Computed values

With HSE06, we obtain for a neutral palladium antisite on the titanium site (site 1 of 2) in Ti2PdSi2 (space group #12) (supercell size: 30 atoms, reference: pure elements) (remark: doubtful: it includes the strain energy of another functional's geometry) a formation energy of 0.6 eV.